DFT results

Hg1 Te2 Zn1 (R3m, #160), +2% biaxial strain parallel to (0001) by Stillinger-Weber (force field) (remark: without LO-TO splitting) -> highest zone-center phonon 261 cm⁻¹
TaNbN2 (P-6m2) by MACE-MPA-0 (machine-learned potential) (remark: without LO-TO splitting) -> highest zone-center phonon 566 cm⁻¹
Ir1 Pd1 Re6 (P6̄m2, #187) by SevenNet-l3i5 (machine-learned potential) (remark: without LO-TO splitting) -> highest zone-center phonon 221 cm⁻¹
NbBi (I41md) by DFT-PBE (remark: without LO-TO splitting) -> highest zone-center phonon 200 cm⁻¹